[DFT-HSE06] tellurium (Pm-3m, #221) (remark: doubtful: it includes the strain energy of another functional's geometry): energy per atom referenced to the P3121 structure = 102.5 meV atom⁻¹
[r2SCAN+D3(BJ)+SOC] selenium (R-3, #148): energy per atom referenced to the P3121 structure = 25.08 meV atom⁻¹